Task: estimate the r²SCAN+rVV10 result for PtVSbS6 in P2/c.
Answer: enthalpy of formation -0.57 eV/atom

Task: estimate the r²SCAN result for YCuMgO3 in P21/c.
Answer: enthalpy of formation -2.64 eV/atom

Task: estimate the r²SCAN result for Ca3MoO5 in C2/c.
Answer: enthalpy of formation -2.80 eV/atom

Q: What does r²SCAN give for SrMn2PtTe6 in Pm?
A: The enthalpy of formation is -0.70 eV/atom.

Q: What does r²SCAN+U give for Ba2Ti5ReO14 in R-3m?
A: The enthalpy of formation is -3.08 eV/atom.

Q: What does r²SCAN give for InVO4 in P-1?
A: The enthalpy of formation is -2.23 eV/atom.

Q: What does r²SCAN+rVV10 give for HgS2 in P-421m?
A: The enthalpy of formation is -0.06 eV/atom.

Q: What does r²SCAN give for ZrCo2Ag in Pmma?
A: The enthalpy of formation is -0.07 eV/atom.